Computed values

Compound & Symmetry & System & Functional & Remark & Isotropic ¹³C hyperfine coupling constant [MHz] & Axial component b of the carbon-13 hyperfine tensor (A∥ = a + 2b) [MHz] & Spin density integrated over the atom's Voronoi cell [electrons] \\
\hline
4H-SiC & P63mc & Fe on Si's site, 4H polytype, charge +2, spin 1, on the hexagonal site of Si, about C3v symmetry, nucleus: C with 4 Si at 1.87 to 1.90 Å, 3.61 Å from the atom with the most spin, mean of 9 alike & PBEsol on HSE06 geometries & may be spin-contaminated & 0.96 & 0.68 & 0.005 \\